Calculated properties

Q: What does G0W0 from r2SCAN+U with spin-orbit coupling give for ferberite (WFeO4) (start: r²SCAN+U)?
A: The band gap by G0W0 from r2SCAN+U with spin-orbit coupling is 1.63 eV and the splitting of the conduction edge between the spins by G0W0 from r2SCAN+U with spin-orbit coupling is 0.00 eV.

Task: estimate the DFT (r2SCAN) result for PdNaF3 (space group Pnma).
Answer: bulk modulus 65 GPa

Task: estimate the optB86b-vdW result for ZnY2Te (space group R-3m).
Answer: formation energy -0.83 eV per atom

Q: What does r2SCAN+rVV10 give for Pd8Ge (space group I4/mmm)?
A: The formation energy is -0.17 eV per atom.